First-principles data

GW (G0W0@r²SCAN) predicts that quartz-type boron phosphate has a theoretical energy band gap of 11.07 eV.

DFT (r2SCAN) gives tetragonal HgAgKS<sub>2</sub> (space group I-4m2) a volume of 24.4 Å³/atom.

r²SCAN+U gives CoNa2F6 (space group P2_1/c) a volume of 12.8 Å³/atom.

DFT (r2SCAN) predicts that cubic Be<sub>3</sub>Rh<sub>4</sub>Si (space group Im-3m) has a theoretical density of 8.77 g/cc, an E<sub>hull</sub> (compound itself excluded from the hull) of 15 meV per atom, an energy of cohesion of 5.54 eV/atom and a DOS(E<sub>F</sub>) of 0.21 per eV per atom.

DFT (r2SCAN) predicts that orthorhombic NiLaSrO<sub>4</sub> (space group Cmmm) has a site magnetic moment (max.) of 1.31 Bohr magnetons, a saturation magnetization of 0.00 T and a lowest energy among non-FM spin configurations, referenced to FM of -75.2 meV per magnetic atom.

HSEsol predicts that tetragonal Au<sub>6</sub>TeS<sub>2</sub> (space group P4<sub>2</sub>/nnm) has a formation energy of -0.01 eV/atom.

DFT (r2SCAN) predicts that monoclinic Mo<sub>3</sub>NbO<sub>11</sub> (space group Cm) has a theoretical density of 4.51 g/cc, an E<sub>hull</sub> (compound itself excluded from the hull) of 55 meV per atom, an energy of cohesion of 5.87 eV/atom and a DOS(E<sub>F</sub>) of 0.10 per eV per atom.

DFT (PBE) gives KCuSe (space group Pnma) a formation energy of -0.70 eV/atom.

DFT (PBE) gives cubic W<sub>3</sub>Ta (space group Fm-3m) a net magnetization of 0.00 Bohr magnetons per atom.

DFT (r2SCAN) gives orthorhombic Fe<sub>2</sub>KS<sub>3</sub> (space group Cmcm) a theoretical density of 2.97 g/cc, an E<sub>hull</sub> (compound itself excluded from the hull) of -31 meV per atom and an energy of cohesion of 4.08 eV/atom. As measured, it has a density of 3.1 g/cm³ (rasvumite).

DFT (PBE) predicts that orthorhombic SnCoY (space group Pnma) has a formation energy of -0.50 eV/atom.

r²SCAN+rVV10 fit to orders predicts that tetragonal Mn<sub>9</sub>Ba<sub>3</sub>Sb<sub>2</sub>As<sub>6</sub> (space group I-4m2) (transition: Curie) has a Weiss temperature θ from a fit to spin-configuration energies of -1899 K.

DFT (r2SCAN) predicts that cubic ReAgCs<sub>2</sub>Cl<sub>6</sub> (space group Fm-3m) has a net magnetization of 0.00 Bohr magnetons per atom.

r²SCAN+U gives MnW2O7 (space group R-3) a formation energy of -2.12 eV/atom.

DFT (r2SCAN) gives ZnTc2O6 (space group P42/mnm) a net magnetization of 0.00 Bohr magnetons per atom.

DFT (PBE) gives orthorhombic PrSeCl (space group Pnma) a formation energy of -2.07 eV/atom.